DFT results

formula & symmetry & system & theory & result \\
\hline
Np$_2$Se$_5$ & P4$_2$/nmc & neutral Se vacancy (4-fold site), 28-site supercell & DFT (PBEsol) & density of states N(E) averaged over approximately E$_F$ ± 0.4 eV 1.919 states/eV per atom; DOS spin polarization near E$_F$ 92.54 %; maximum local spin moment 3.403 μ_B \\
ordered YIr$_2$Ge$_{1.5}$Si$_{0.5}$ & P-4m2 & neutral Ir vacancy (site 3 of 3), 30-site supercell & HSE12s & density of states N(E) averaged over approximately E$_F$ ± 0.4 eV 0.337 states/eV per atom \\